First-principles data

InGaAl2O6 (Cm)
functional: SevenNet-l3i5 (machine-learned potential)
remark: doubtful: the cell and its end members may not have kept one structure
ΔH_mix relative to GaAlO3 (P1) and InAlO3 (P1): -26.70 meV atom⁻¹